Formula; Space group; Method; Remark; Result; experiment
Mg3RhGa3; C2/m; r2SCAN meta-GGA; -; "unscreened free-carrier plasma energy ħω_p 5.12 eV; minimum unscreened plasma energy over polarizations 3.27 eV; lowest plasmon excitation energy 14.11 eV; plasmonic quality factor −ε1/ε2 at 633 nm 0.46; fraction of incident sunlight absorbed by an opaque specimen 31 %; visible light transmittance of a 10 nm film 22 %"; -
Y2ScRhAl3Ge2; Amm2; r2SCAN meta-GGA; -; "interband contribution to ε2 at 0.5 eV 18; interband contribution to ε2 at 0.75 eV 8.1; interband contribution to ε2 at 1 eV 12; interband contribution to ε2 at 1.25 eV 21; interband contribution to ε2 at 1.5 eV 20; interband contribution to ε2 at 2 eV 19"; -
Cs3ZnI5; Pnma; r²SCAN+rVV10; -; "Cs 5p orbital occupancy per atom 6.0; occupied Cs 5p band centre relative to the VBM -7.29 eV; Zn 3d orbital occupancy per atom 10; occupied Zn 3d band centre relative to the VBM -6.12 eV; I 5p orbital occupancy per atom 5.7; occupied I 5p band centre relative to the VBM -1.07 eV"; -
YP7; P21/c; r2SCAN meta-GGA; -; "Vzz at the Y nucleus 4.15 ×10²¹ V/m²; quadrupole asymmetry parameter for yttrium 0.92"; -
BaZnF6; R-3m; r2SCAN meta-GGA; -; in-plane (ab) hole effective mass 2.6 m_0; -
SiBiP; Pc; r²SCAN+rVV10; -; DOS-weighted average of E − EF over occupied P 3p states -3.83 eV; -
BiMgTi(PO4)3; R3c; r²SCAN shifted to the HSE06 gap; -; "threshold energy for direct absorption of 1 per micrometer 3.14 eV; computed absorption onset relative to the band gap 0.06 eV; threshold energy for direct absorption of 10 per micrometer 3.91 eV; α_direct at λ = 589 nm 0.00 per μm; ideal solar cell efficiency for a 0.5 μm thick absorber with direct absorption only 2.9 %"; -
Nb2O5; P21/m; r²SCAN+rVV10; -; electron band mass 1.20 m_0; Nb2O5 (α): electron mass 4 m_e (oxygen-deficient, n-type, Seebeck effect)
C30H30N8O6; P-1; r²SCAN+rVV10 shifted to the HSE06 gap; -; "refractive index at 589 nm for light polarized at 19° to b 1.53; 589 nm refractive index along an indicatrix axis inclined at 31° to a 1.87; 589 nm refractive index for polarization 29° off the c-axis 2.23"; -
YbThGe2O7; C2; r2SCAN meta-GGA; -; "Th 5f orbital occupancy per atom 0.6; DOS-weighted average of E − EF over occupied Th 5f states -6.18 eV; Ge 4s orbital occupancy per atom 0.5; DOS-weighted average of E − EF over occupied Ge 4s states -11.34 eV; Ge 4p orbital occupancy per atom 0.9; DOS-weighted average of E − EF over occupied Ge 4p states -8.32 eV"; -
SrCuIrO6; C2; HSE06 hybrid DFT; -; "magnitude of the largest Ir magnetic moment within atomic spheres 0.66 μB; magnitude of the largest O magnetic moment within atomic spheres 0.18 μB"; -
Na3Pm2BiSe6; C2/m; HSE06 hybrid DFT; 4f levels left out; computed Eg (direct) 3.28 eV; -
Fe2NiCu; P4mm; r2SCAN meta-GGA; -; "μ_Ni 0.56 μB; μ_Cu 0.06 μB"; -
SnGeTe3; P-31m; r²SCAN+rVV10; -; "Te 5s orbital occupancy per atom 1.8; DOS-weighted average of E − EF over occupied Te 5s states -11.14 eV; Te 5p orbital occupancy per atom 4.2; DOS-weighted average of E − EF over occupied Te 5p states -2.68 eV"; -
CaFeAgP; P4/nmm; r2SCAN meta-GGA; -; bulk modulus 63 GPa; -
HfIr4Zn2Sn; P4/mmm; r2SCAN meta-GGA; -; formation energy per atom -0.52 eV per atom; -